According to DFT-r2SCAN, manganese diffusion along the Σ5 (310)[001] symmetric tilt grain boundary in fcc iridium (remark: this method missed its lab check) has a Mn interstitial(cy) migration barrier along [1-30] of 1.20 eV.